Y7Ga16Sb (space group Cm)
functional: r²SCAN
average volume per atom: 21 Å³/atom

CeSmN2 (space group I41/amd)
functional: r²SCAN
average volume per atom: 16 Å³/atom